AlN, Al-site Sr, net spin moment: 2 μB for charge +1, 1 μB for charge 0 | HSE | mass-weighted atomic displacement between the relaxed +1 and 0 charge states: 1.95 amu^½ Å | largest atomic displacement between the +1 and 0 charge states: 0.16 Å
Si, substitutional Pt neighboring substitutional Te, net spin moment: 1 μB for charge +1, 0 μB for charge 0 | HSE (remark: the spin is unsure) | mass-weighted atomic displacement between the relaxed +1 and 0 charge states: 3.02 amu^½ Å | largest atomic displacement between the +1 and 0 charge states: 0.15 Å